Simulation summary

[r2SCAN+rVV10] nonstoichiometric perovskite BaZrO3 missing 1 Zr and 2 O per 8-formula-unit supercell, lowest in energy of the configurations tested, no applied stress, space group Pm (remark: not checked against measurements): effective coordination number of Zr = 5.6, largest displacement of Zr from its ideal site = 0.17 Å, largest displacement of O from its ideal site = 0.27 Å
[r2SCAN+rVV10] anion-doped polar o-ZrO2 with 3.12% of the anion sites occupied by N and 1.56% of the O sites vacant as charge compensation, coherent with the polar phase's (111) plane at +2% biaxial strain, in its own energetically preferred orientation, Zr32O61N2 simulation cell: effective coordination number of Zr = 6.5, mean bond length of Zr = 2.155 Å, effective coordination number of O = 3.3, mean bond length of O = 2.155 Å, effective coordination number of N = 3.7, mean bond length of N = 2.151 Å
[r2SCAN+rVV10] Mg/Zr co-doped zinc-blende Al0.75Sc0.25N (8.33% Mg and 8.33% Zr, as fractions of cation sites), fully relaxed Al28Sc12Zr4Mg4N48 supercell, one special quasi-random structure: effective coordination number of Zr = 3.9, mean bond length of Zr = 2.059 Å, effective coordination number of N = 3.8, mean bond length of N = 1.964 Å
[r2SCAN+rVV10] Ruddlesden-Popper Ca5Zr4O13, stress-free, space group Cmc21 (remark: not checked against measurements): effective coordination number of Zr = 6, largest displacement of Zr from its ideal site = 0.20 Å, largest displacement of O from its ideal site = 0.76 Å
[r2SCAN+rVV10] non-polar orthorhombic (Pbcn) ZrO2 with Se on 6.25% of the anion sites, Zr32O60Se4 cell at its equilibrium lattice parameters: effective coordination number of Zr = 5.4, mean bond length of Zr = 2.107 Å, effective coordination number of O = 2.9, mean bond length of O = 2.108 Å, effective coordination number of Se = 3.9, mean bond length of Se = 2.656 Å